Computed values

Calculations on NbNi6Si (space group P-6m2, hexagonal) (in the unit cell of NbNi6Ga) with SCAN+rVV10 yield an electronic DOS in a window of about ±0.2 eV centered on the Fermi energy of 0.400 states/eV per atom.

With HISS, we obtain for LaYSiSe (space group R3m) an electronic DOS in a window of about ±0.2 eV centered on the Fermi energy of 0.120 states/eV per atom.